Calculated properties

CsBa2InPa2O9 [P4/mmm] by r²SCAN → density 7.52 g/cm^3, E_hull (compound itself excluded from the hull) 12 meV/atom, E_coh per atom 6.22 eV atom⁻¹
BaSr2Br6 [I4/mmm] by r²SCAN+rVV10 → density 4.22 g/cm^3, E_hull (compound itself excluded from the hull) 28 meV/atom, E_coh per atom 4.09 eV atom⁻¹
Rb2Te5 [C2/m] by r²SCAN → density 4.74 g/cm^3, E_hull (compound itself excluded from the hull) -20 meV/atom, E_coh per atom 2.48 eV atom⁻¹
LaIrSi3 [I4mm] by r²SCAN → density 7.60 g/cm^3, E_hull (compound itself excluded from the hull) -74 meV/atom, E_coh per atom 5.91 eV atom⁻¹, total density of states (TDOS) at E_F 0.31 per eV per atom
RbPaSe3 [Pnma] by HSE → computed smallest valence-to-conduction band separation at the same k-point 2.29 eV
ScVN2 [R-3m] by r²SCAN → cell volume per atom 10.0 Å3/atom
Cs2CoO3 [Cmcm] by r²SCAN+U → largest atom-resolved magnetic moment 2.15 μ_B, saturation magnetic polarisation J_s 0.00 T, energy change from FM to the most stable non-FM ordering -29 meV per magnetic atom
RbFe2F6 [I41] by r²SCAN → heat of formation -2.70 eV atom⁻¹
GdReC2 [P6_3/mmc] by r²SCAN → bulk modulus 248 GPa
LiCoP2O7 [P2_1], element: Li by r²SCAN+U → energy above hull after full Li removal 127 meV/atom
ScPdP [Pnma] by r²SCAN → magnetic moment 0.00 μ_B/atom
Chevrel phase HoMo6S8 by GGA-PBE → density 6.08 g/cm^3, E_hull (compound itself excluded from the hull) 12 meV/atom, total density of states (TDOS) at E_F 0.38 per eV per atom
La2Cu11Ga6 [R-3m] by GGA-PBE → heat of formation -0.25 eV atom⁻¹
maxwellite (NaFe(AsO4)F) by r²SCAN+U → degree of spin polarisation of a current flowing in the best direction 0.0 %, maximum altermagnetic spin splitting 0.00 eV, average altermagnetic spin splitting 0.000 eV, stabilization energy of the best altermagnetic state over the best non-altermagnetic state -4.5 meV per magnetic atom
FeO3 [Pm-3m] by r²SCAN+U → heat of formation -0.32 eV atom⁻¹
LiB2F7 [C2] by GGA-PBE → magnetic moment 0.00 μ_B/atom